First-principles data

| Crystal | Theory | Remark | Result |
|---|---|---|---|
| interstitial Mo inside the layer in free-standing monolayer 2H-WSe2 | rev-vdW-DF2 | the same atoms are lower as another defect; not checked against measurements | formation energy when neutral (from bcc Mo) 5.11 eV |
| Pt adatom on a freestanding 2H-MoTe2 monolayer | HSE | the same atoms are lower as another defect; a hybrid suits the metal reservoir poorly; not checked against measurements | formation energy when neutral (from fcc Pt) 2.03 eV |
| Se on S's site in free-standing monolayer 1T-PtS2 | r2SCAN+rVV10 | not checked against measurements | formation energy when neutral (from solid Se and α-S) 0.06 eV |
| Pt-for-Pd substitution in suspended single-layer penta-PdSe2 | HSE | a hybrid suits the metal reservoir poorly; not checked against measurements | formation energy when neutral (from fcc Pt and fcc Pd) -0.05 eV |
| Sn_Hf point defect in suspended monolayer 1T-HfS2 | r2SCAN+rVV10 | not checked against measurements | formation energy when neutral (from α-Sn and hcp Hf) 4.33 eV |
| F on Se's site in free-standing monolayer InSe | r2SCAN+rVV10 | not checked against measurements | formation energy when neutral (from F2 gas and solid Se) -1.18 eV |
| As on Sn's site in free-standing monolayer 1T-SnS2 | rev-vdW-DF2 | a lower bound, as the guest's own compounds aren't counted; not checked against measurements | formation energy when neutral (Sn-rich, with As from solid As) 1.65 eV; formation energy when neutral (S-rich, with As from solid As) 0.54 eV |
| substitutional Nb on the Mo site next to Se vacancy in freestanding 2H-MoSe2 monolayer | r2SCAN+rVV10 | a lower bound, as the guest's own compounds aren't counted; not checked against measurements | formation energy when neutral (Mo-rich, with Nb from bcc Nb) 1.22 eV; formation energy when neutral (Se-rich, with Nb from bcc Nb) 0.20 eV |
| Cr_Mo + H adatom pair in a suspended 2H-MoS2 monolayer | HSE | a hybrid suits the metal reservoir poorly; not checked against measurements | formation energy when neutral (from bcc Cr, H2 gas and bcc Mo) 2.32 eV |
| Sn adatom on a freestanding 2H-WS2 monolayer | rev-vdW-DF2 | not checked against measurements | formation energy when neutral (from α-Sn) 2.25 eV |
| (CH3)_N in free-standing monolayer h-BN | rev-vdW-DF2 | the same atoms are lower as another defect; depends on the cell's size; a lower bound, as the guest's own compounds aren't counted; not checked against measurements | formation energy when neutral (B-rich, with C from graphite and H from H2 gas) 0.91 eV; formation energy when neutral (N-rich, with C from graphite and H from H2 gas) 3.46 eV |
| Se adatom on freestanding monolayer 1T-ZrSe2 | HSE | depends on the cell's size; not checked against measurements | formation energy when neutral (from solid Se) 0.68 eV; formation energy when neutral (Zr-rich) 3.03 eV; formation energy when neutral (Se-rich) 0.68 eV |